rev-vdW-DF2 gives the band of the Hf-F stretch of F bonded to three Hf (mixed with the skeletal bend at Hf bonded to five F and four O; skeletal bend at Hf bonded to four F and three O; 5 modes per cell) on fluorinated monoclinic HfO2(-111), with 18.3 F per nm² (1.3 nm² cell) (remark: not checked against measurements; less sure, as it couples to atoms that were held) a per-cell infrared absorption intensity for light polarized normal to the surface of 9.3 km/mol.
scalar-relativistic r²SCAN predicts that an isolated system of one neutral nickel atom and one neutral palladium atom (lowest electronic state found, the interaction energy over the bare nuclei's repulsion) (remark: not checked against measurements) has a Coulomb screening factor for atoms 1.3 Å apart of 0.00202, a Coulomb screening factor for atoms 1.4 Å apart of 0.00128, a Coulomb screening factor for atoms 1.5 Å apart of 0.000769, a Coulomb screening factor for atoms 1.6 Å apart of 0.000404, a Coulomb screening factor for atoms 1.8 Å apart of -1.76e-05 and a Coulomb screening factor for atoms 2 Å apart of -0.000206.